Calculated properties

Q: What does r²SCAN give for LuZnPO (C2/m)?
A: The cell parameter a is 6.629 Å, the b is 3.827 Å, the lattice constant c is 10.21 Å, the volumetric mass density is 7.546 g/cm³, the mean NN distance is 2.274 Å and the mean interatomic distance between lutetium and its 4 nearest neighbouring atoms is 2.258 Å.

Task: estimate the r²SCAN+D3(BJ) result for Ta-site W in HfTaSe (P4/nmm) (1-in-8 replacement).
Answer: cell parameter a 3.465 Å, lattice constant c 9.842 Å, ⟨d_NN⟩ (dopant site, 14-fold coordination) 3.078 Å and lattice volume change on a per-atom basis -0.158 %

Q: What does r²SCAN give for AuAl (I4/mcm)?
A: The cell parameter a is 8.748 Å and the lattice constant c is 4.789 Å.

Task: estimate the r²SCAN result for Ti-site Nb (site 2 of 2) in Ta5Ti3C8 (C222) (1-in-6 replacement).
Answer: cell parameter a 6.261 Å, b 8.847 Å, lattice constant c 6.259 Å, ⟨d_NN⟩ (dopant site, 6-fold coordination) 2.226 Å and lattice volume change on a per-atom basis 0.657 %

Task: estimate the r²SCAN result for Co5PdNi6 (Cmmm).
Answer: cell parameter a 3.494 Å, b 10.46 Å and lattice constant c 7.238 Å

Q: What does r²SCAN give for Pd-site vanadium in FeSi-type PdAl (with 12.5% vanadium)?
A: The cell parameter a is 4.890 Å, the ⟨d_NN⟩ (dopant site, 13-fold coordination) is 2.804 Å and the lattice volume change on a per-atom basis is 1.611 %.

Task: estimate the r²SCAN result for MgHg6Te7 (Cm).
Answer: cell parameter a 8.040 Å, b 4.641 Å and lattice constant c 26.61 Å

Task: estimate the r²SCAN result for Ti5CN4 (I4/mmm).
Answer: cell parameter a 3.004 Å and lattice constant c 21.27 Å

Q: What does r²SCAN give for Rb3O4F (I4/mmm)?
A: The cell parameter a is 4.055 Å, the lattice constant c is 19.69 Å, the volumetric mass density is 3.482 g/cm³, the mean NN distance is 2.038 Å and the min. internuclear distance is 1.330 Å.

Q: What does r²SCAN give for Pb8Te (I4/mmm)?
A: The cell parameter a is 10.49 Å, the lattice constant c is 5.113 Å, the volumetric mass density is 10.54 g/cm³, the mean NN distance is 3.472 Å and the min. internuclear distance is 3.467 Å.

Q: What does GGA-PBEsol give for Ga-site Ge in Mn2Co3Ga (P-3m1) (1-in-6 replacement)?
A: The cell parameter a is 3.978 Å, the lattice constant c is 9.767 Å, the ⟨d_NN⟩ (dopant site, 8-fold coordination) is 2.425 Å and the lattice volume change on a per-atom basis is 0.160 %.

Q: What does r²SCAN give for Ni-site Co (site 1 of 2) in Ni6AgIn4Bi (Imm2) (1-in-18 replacement)?
A: The cell parameter a is 5.210 Å, the b is 8.755 Å, the lattice constant c is 9.004 Å, the ⟨d_NN⟩ (dopant site, 10-fold coordination) is 2.620 Å and the lattice volume change on a per-atom basis is -0.085 %.

Q: What does GGA-PBEsol give for IrCoNi2Al4 (Pmm2)?
A: The cell parameter a is 2.876 Å, the b is 4.112 Å, the lattice constant c is 8.210 Å, the volumetric mass density is 8.150 g/cm³, the mean NN distance is 2.474 Å and the mean interatomic distance between iridium and its 8 nearest neighbouring atoms is 2.537 Å.

Task: estimate the HSE result for LiCdBO3 (P-1).
Answer: cell parameter a 5.195 Å, b 5.237 Å, lattice constant c 6.176 Å, volumetric mass density 4.449 g/cm³, mean NN distance 1.598 Å and min. internuclear distance 1.370 Å
As measured, it has a density of 4.5 g/cm³ (α, triclinic).

Q: What does r²SCAN give for Hf substituting for Zr in YZrCo2 (P4/mmm) (1 in 8)?
A: The cell parameter a is 3.273 Å, the lattice constant c is 6.647 Å, the ⟨d_NN⟩ (dopant site, 8-fold coordination) is 2.733 Å and the lattice volume change on a per-atom basis is -0.298 %.

Task: estimate the r²SCAN+D3(BJ) result for S-site P in HfTaS2Se2 (C2/m) (1-in-12 replacement).
Answer: cell parameter a 13.54 Å, b 3.545 Å, lattice constant c 6.167 Å, ⟨d_NN⟩ (dopant site, 3-fold coordination) 2.474 Å and lattice volume change on a per-atom basis 0.197 %